Simulation summary

m-phase Hf0.5Zr0.5O2 (P21/c) containing gadolinium at 12.5% and tantalum at 12.5% of all cations, stress-free, one quasi-random Hf12Zr12Gd4Ta4O64 cell / HSE06 (remark: not checked against measurements) / short lattice constant of the pseudocubic cell 5.164 Å / intermediate pseudocubic lattice parameter 5.216 Å / longest pseudocubic lattice constant 5.341 Å
tetragonal (P42/nmc) HfO2 with Y on 6.25% of the cation sites and compensating vacancies on 1.56% of the O sites, clamped to the polar phase's (111) plane at 0% biaxial strain, in its own lowest orientation, one quasi-random Hf30Y2O63 cell / r²SCAN+rVV10 (remark: not checked against measurements; the tetragonal cell is distorted, and is tetragonal only on average) / short lattice constant of the pseudocubic cell 5.070 Å / intermediate pseudocubic lattice parameter 5.079 Å / longest pseudocubic lattice constant 5.166 Å
P21/c ZrO2 with 6.25% of the cations replaced by Co, charge-balanced by O vacancies at 3.12% site concentration, stress-free, one quasi-random Zr30Co2O62 cell / PBEsol (remark: not checked against measurements) / short lattice constant of the pseudocubic cell 5.138 Å / intermediate pseudocubic lattice parameter 5.185 Å / longest pseudocubic lattice constant 5.298 Å
3.12 cat.% Al + 3.12 cat.% Sc co-doped tetragonal Hf0.5Zr0.5O2 (P42/nmc) with compensating O vacancies on 1.56% of O sites, stress-free, one quasi-random Hf15Zr15AlScO63 cell / HSE06 (remark: not checked against measurements; the tetragonal cell is distorted, and is tetragonal only on average) / short lattice constant of the pseudocubic cell 5.065 Å / intermediate pseudocubic lattice parameter 5.078 Å / longest pseudocubic lattice constant 5.180 Å
P21/c HfO2 with 12.5% of the cations replaced by La, charge-balanced by O vacancies at 3.12% site concentration, stress-free, one quasi-random Hf28La4O62 cell / r²SCAN+rVV10 (remark: not checked against measurements) / short lattice constant of the pseudocubic cell 5.176 Å / intermediate pseudocubic lattice parameter 5.231 Å / longest pseudocubic lattice constant 5.325 Å
gallium and niobium co-doped o-Hf0.5Zr0.5O2 (Pbcn), dopant contents 12.5% Ga and 12.5% Nb of cation sites, stress-free, one quasi-random Hf12Zr12Ga4Nb4O64 cell / r2SCAN (remark: not checked against measurements) / short lattice constant of the pseudocubic cell 4.885 Å / intermediate pseudocubic lattice parameter 5.153 Å / longest pseudocubic lattice constant 5.691 Å
titanium-doped Hf0.5Zr0.5O2, orthorhombic, space group Pbcn (No. 60), 37.5% cation-site doping, stress-free, one quasi-random Ti12Hf10Zr10O64 cell / PBEsol (remark: not checked against measurements) / short lattice constant of the pseudocubic cell 4.806 Å / intermediate pseudocubic lattice parameter 5.070 Å / longest pseudocubic lattice constant 5.622 Å
cerium-doped tetragonal ZrO2 (P42/nmc) at 12.5% cation substitution, dopants stacked in consecutive adjacent cation planes normal to the polar structure's c axis, stress-free, Zr28Ce4O64 cell / PBEsol / short lattice constant of the pseudocubic cell 5.112 Å / intermediate pseudocubic lattice parameter 5.119 Å / longest pseudocubic lattice constant 5.205 Å
HfO2:Si (6.25 cat%) in the monoclinic P21/c phase, clamped to the polar phase's (001) plane at +1% biaxial strain, in its own lowest orientation, one quasi-random Hf30Si2O64 cell / PBEsol (remark: not checked against measurements) / short lattice constant of the pseudocubic cell 5.038 Å / intermediate pseudocubic lattice parameter 5.129 Å / longest pseudocubic lattice constant 5.317 Å
barium-doped tetragonal Hf0.5Zr0.5O2 (space group P42/nmc) with Ba on 3.12% of its cation sites and compensating vacancies on 1.56% of its O sites, clamped to the polar phase's (001) plane at +3% biaxial strain, in its own lowest orientation, one quasi-random Zr16Hf15BaO63 cell / LDA (remark: not checked against measurements; the tetragonal cell is distorted, and is tetragonal only on average) / short lattice constant of the pseudocubic cell 5.006 Å / intermediate pseudocubic lattice parameter 5.149 Å / longest pseudocubic lattice constant 5.374 Å
12.5 cat.% La + 6.25 cat.% Ge co-doped tetragonal ZrO2 (P42/nmc) with compensating O vacancies on 3.12% of O sites, stress-free, one quasi-random Zr26La4Ge2O62 cell / HSE06 (remark: not checked against measurements; the tetragonal cell is distorted, and is tetragonal only on average) / short lattice constant of the pseudocubic cell 5.157 Å / intermediate pseudocubic lattice parameter 5.179 Å / longest pseudocubic lattice constant 5.202 Å
P21/c ZrO2 with 6.25% of the cations replaced by Ba, charge-balanced by O vacancies at 3.12% site concentration, stress-free, one quasi-random Zr30Ba2O62 cell / HSE06 (remark: not checked against measurements) / short lattice constant of the pseudocubic cell 5.142 Å / intermediate pseudocubic lattice parameter 5.267 Å / longest pseudocubic lattice constant 5.335 Å
polar orthorhombic (Pca21) Hf0.5Zr0.5O2 with Gd on 6.25% of the cation sites and compensating vacancies on 1.56% of the O sites, clamped to the polar phase's (111) plane at 0% biaxial strain, in its own lowest orientation, one quasi-random Hf15Zr15Gd2O63 cell / LDA (remark: not checked against measurements) / short lattice constant of the pseudocubic cell 5.018 Å / intermediate pseudocubic lattice parameter 5.052 Å / longest pseudocubic lattice constant 5.207 Å
m-phase HfO2 (P21/c) containing aluminum at 12.5% and niobium at 12.5% of all cations, stress-free, one quasi-random Hf24Al4Nb4O64 cell / r2SCAN (remark: not checked against measurements) / short lattice constant of the pseudocubic cell 5.052 Å / intermediate pseudocubic lattice parameter 5.071 Å / longest pseudocubic lattice constant 5.298 Å
yttrium-doped tetragonal ZrO2 (space group P42/nmc) with Y on 12.5% of its cation sites and compensating vacancies on 3.12% of its O sites, clamped to the polar phase's (111) plane at +2% biaxial strain, in its own lowest orientation, one quasi-random Zr28Y4O62 cell / r2SCAN (remark: not checked against measurements; the tetragonal cell is distorted, and is tetragonal only on average) / short lattice constant of the pseudocubic cell 5.186 Å / intermediate pseudocubic lattice parameter 5.189 Å / longest pseudocubic lattice constant 5.228 Å
P21/c-phase ZrO2 with 3.12% of cation sites Al, 3.12% of cation sites Gd and 1.56% of O sites vacant to compensate charge, stress-free, one quasi-random Zr30AlGdO63 cell / HSE06 (remark: not checked against measurements) / short lattice constant of the pseudocubic cell 5.161 Å / intermediate pseudocubic lattice parameter 5.198 Å / longest pseudocubic lattice constant 5.309 Å